First-principles data

Calculations on Cs2Au2Se3S (Amm2) with DFT (r2SCAN) yield a volume of 32.0 Å³/atom.
With GW (G0W0@r2SCAN), we obtain for WCd2MgN4 (I-42m) a calculated band gap of 2.21 eV.